{"compound": "monoclinic InSbSe₃", "space_group": "Cc", "method": "GGA-PBEsol", "mean distance from the In site to its 6 nearest neighbours [Å]": 2.984}
{"compound": "monoclinic Ag₂AlInO₄", "space_group": "P2/m", "method": "HSE", "mean distance from the In site to its 6 nearest neighbours [Å]": 2.150}